Computed values

Crystal; Space group; Theory; Heat of formation [eV per atom]
CsGeBiBr6; No. 149; HSE06; -1.1
Zn2HgMgTe4; No. 121; r²SCAN; -0.6